According to r²SCAN+U, A-site-ordered BaPrMn2O6 has a free-carrier plasma energy without interband screening of 3.53 eV, an energy of the lowest-lying plasmon of 20.29 eV, an absorptance averaged over the solar spectrum in the opaque limit of 69 %, a T_lum (film thickness 10 nm) of 78 %, a width of the hyperbolic region of 0.00 eV and an interband ε2 averaged over 800–2500 nm of 2.9. According to r²SCAN, Sr2Pt4InSb3 (#115) has a colour parameter L* of 78, an a* value of -6, a CIE b* of 15 and a CIELAB chroma C* of 16. At the r²SCAN shifted to the HSE06 gap level, B-type gadolinium(III) oxide shows a n(0) of 2.02, an optical dielectric constant of 4.08, a 589 nm refractive index of 2.05, a long-wavelength birefringence of 0.040, a refractive-index anisotropy at 589 nm of 0.042 and an Abbe's number of 42. Experimentally, it has a refractive index of 2.04 (B, at 589 nm). Experimentally, Gd2O3 (phase not stated) has an electronic permittivity of 4.4 (from n squared). According to r²SCAN+rVV10 shifted to the HSE06 gap, KHfPS5 (#12) has a n(0) of 2.21, an optical dielectric constant of 4.90, a 589 nm refractive index of 2.33, a long-wavelength birefringence of 0.141, a refractive-index anisotropy at 589 nm of 0.190 and an Abbe's number of 13. At the r²SCAN + SOC level, SrGaO(BO3) (Pccn) shows a r2SCAN Eg w/ SOC of 4.58 eV. At the r²SCAN level, LiSbS2 (#15) shows an effective hole mass along a direction 6° from the a axis of 0.17 m_0, a hole effective mass along b of 0.25 m_0 and a hole effective mass at 6° from the normal to the ab plane of 0.65 m_0. At the r²SCAN level, LuZn3P3 (#194) shows a calculated band gap Eg of 0.53 eV. At the r²SCAN level, Y2Zn2Te (R-3m) shows an average Bader charge of Y of 1.70 e, an average Bader charge of Zn of -0.96 e and an average Bader charge of Te of -1.47 e. At the r²SCAN level, BiNb6S8 (#147) shows a magnitude of ms(Bi) with SOC of 0.00 μB. According to r²SCAN+rVV10, dithiobiurea (C2H6N4S2) (#15) has an electron band mass of 3.90 m_0. At the r²SCAN+rVV10 level, C8H13N3O5 (#4) shows an average atomic basin volume of carbon from Bader analysis of 6.4 Å3, an average atomic basin volume of hydrogen from Bader analysis of 5.3 Å3, an average atomic basin volume of oxygen from Bader analysis of 16.3 Å3 and an average atomic basin volume of nitrogen from Bader analysis of 11.8 Å3. According to r²SCAN, CaNi2Al9 (#141) has an atomic volume of 16.0 Å³/atom.